Calculated properties

ordered K₀.₅Na₀.₅HO (space group Pm); GW (G0W0@PBE); calculated smallest direct gap: 5.662 eV